| Compound | Symmetry | Case | observed | Method | Calculated band gap [eV] |
|---|---|---|---|---|---|
| Rb4H4TeS3 | Cm | - | - | LDA | 1.03 |
| CuAlS2 | P-4m2 | at 9 GPa | CuAlS2 (chalcopyrite, I-42d) at ambient pressure: band gap = 3.49 eV (300 K, direct, electroreflectance) | PBEsol | 1.67 |
| ordered Sn₀.₁₂₅Si₀.₈₇₅ | P4̄m2, #115 | +1% biaxial strain parallel to (001) | - | HSE12s | 0.75 |
| Y2VSbO8 | I-4m2 | - | - | DD-RSH-CAM | 6.66 |